Computed values

Compound  Symmetry  Theory  Theoretical band-gap energy [eV]
PtNiCu₂  #123  hybrid DFT (HSE06)  0.00